crystal & case & functional & remark & result \\
\hline
CH$_{3}$CH$_{2}$I* → CH$_{3}$CHI* + H* on Ru(0001) precovered with 2.9 tmm nm⁻² & 1.02 nm² cell, tmm: trimethylenemethane & RPBE//rev-vdW-DF2 & further bonds break past the saddle & transition-state energy relative to the separately adsorbed products 0.91 eV; E$_{TS}$ − E(gas-phase reactant) 3.12 eV \\
the reaction Mo(PF3)6* → Mo(PF3)5* + PF3* on Mo(110) precovered with 4.6 N per nm² & 1.75 nm² cell & rev-vdW-DF2 & this method missed its lab check on clean surfaces' barriers; the layer rearranges into a higher form than its reference, and a lower one may exist; an adsorbed state may be short-lived; the search may have missed a lower arrangement of the layer; only an estimate, as no saddle converged & transition-state energy relative to the separately adsorbed products 4.18 eV \\